First-principles data

We ran PBEsol ΔSCF on r2SCAN+rVV10 geometries on an I atom (in HfI3; bonded to Hf, and to Si of the surface; one of 2 alike) of reacted HfI4 (split into HfI3 (on Co and Si) and I (on Co and Si)) on bare CoSi2(111), ending in a Si-Co-Si trilayer (coverage 0.91 per nm²) (remark: its lab check passed, but had no case like this; other products may be lower) and found that its BE(I 3d5/2) relative to the Fermi edge with single-line experimental calibration is 619.32 eV.